Calculated properties

Task: estimate the r2SCAN result for monoclinic lanthanum palladium silicide (La3Pd7Si4) [C2/m, monoclinic].
Answer: mean Bader basin volume (La) 20.0 Å³, mean Bader basin volume (Pd) 19.4 Å³ and mean Bader basin volume (Si) 15.9 Å³

Task: estimate the r2SCAN result for orthorhombic Gd3ONTe2 [Pnma, orthorhombic].
Answer: mean Bader basin volume (Gd) 17.4 Å³, mean Bader basin volume (O) 13.1 Å³, mean Bader basin volume (N) 16.9 Å³ and mean Bader basin volume (Te) 43.1 Å³

Q: What does r2SCAN give for monoclinic Ti2Pd2Zn3 intermetallic [C2/m, monoclinic]?
A: The mean Bader basin volume (Ti) is 10.5 Å³, the mean Bader basin volume (Pd) is 20.8 Å³ and the mean Bader basin volume (Zn) is 14.6 Å³.

Q: What does r2SCAN give for hexagonal indium sesquioxide [P63/mmc, hexagonal]?
A: The mean Bader basin volume (In) is 12.8 Å³ and the mean Bader basin volume (O) is 13.9 Å³.

Task: estimate the r2SCAN result for Ni14AlAs [P4/mmm].
Answer: mean Bader basin volume (Ni) 11.0 Å³, mean Bader basin volume (Al) 5.0 Å³ and mean Bader basin volume (As) 13.8 Å³

Q: What does r2SCAN give for tetragonal La3Cu2Ag intermetallic [P4/mmm, tetragonal]?
A: The mean Bader basin volume (La) is 24.4 Å³, the mean Bader basin volume (Cu) is 24.9 Å³ and the mean Bader basin volume (Ag) is 29.5 Å³.

Q: What does r2SCAN give for orthorhombic tantalum niobium phosphide (TaNbP) [Pnma, orthorhombic]?
A: The mean Bader basin volume (Ta) is 15.0 Å³, the mean Bader basin volume (Nb) is 15.0 Å³ and the mean Bader basin volume (P) is 17.3 Å³.

Task: estimate the r²SCAN+rVV10 result for LaAgGeTe3 [P21/m].
Answer: mean Bader basin volume (Ag) 20.4 Å³, mean Bader basin volume (La) 23.6 Å³, mean Bader basin volume (Ge) 19.9 Å³ and mean Bader basin volume (Te) 37.3 Å³

Q: What does r²SCAN+rVV10 give for rhombohedral ordered Rb0.5Li0.5PbCl3 [R3, rhombohedral]?
A: The mean Bader basin volume (Rb) is 27.7 Å³, the mean Bader basin volume (Li) is 4.0 Å³, the mean Bader basin volume (Pb) is 24.8 Å³ and the mean Bader basin volume (Cl) is 34.8 Å³.

Q: What does r²SCAN+rVV10 give for monoclinic hafnium(IV) chloride [C2/c, monoclinic]?
A: The mean Bader basin volume (Hf) is 11.7 Å³ and the mean Bader basin volume (Cl) is 30.5 Å³.

Task: estimate the r2SCAN result for TmRh4B4 [P42/nmc].
Answer: mean Bader basin volume (Tm) 13.4 Å³, mean Bader basin volume (Rh) 14.7 Å³ and mean Bader basin volume (B) 7.7 Å³

Q: What does r2SCAN give for orthorhombic Mg2Ag4Sn intermetallic [Immm, orthorhombic]?
A: The mean Bader basin volume (Mg) is 7.2 Å³, the mean Bader basin volume (Ag) is 22.4 Å³ and the mean Bader basin volume (Sn) is 34.6 Å³.

Q: What does r²SCAN+rVV10 give for C4H8B8N2 [C2/c]?
A: The mean Bader basin volume (C) is 10.9 Å³, the mean Bader basin volume (H) is 10.8 Å³, the mean Bader basin volume (B) is 5.5 Å³ and the mean Bader basin volume (N) is 22.8 Å³.

Task: estimate the r2SCAN result for tetragonal BaPd4SbAs2 [P4/mmm, tetragonal].
Answer: mean Bader basin volume (Ba) 24.2 Å³, mean Bader basin volume (Pd) 19.6 Å³, mean Bader basin volume (Sb) 19.2 Å³ and mean Bader basin volume (As) 21.3 Å³

Q: What does r²SCAN+rVV10 give for Fr2HgSe2 [Pbam]?
A: The mean Bader basin volume (Fr) is 44.1 Å³, the mean Bader basin volume (Hg) is 38.6 Å³ and the mean Bader basin volume (Se) is 41.4 Å³.

Q: What does r2SCAN give for Sr2Pt4AuSb3 [P-4m2]?
A: The mean Bader basin volume (Sr) is 18.9 Å³, the mean Bader basin volume (Pt) is 25.1 Å³, the mean Bader basin volume (Au) is 22.5 Å³ and the mean Bader basin volume (Sb) is 22.5 Å³.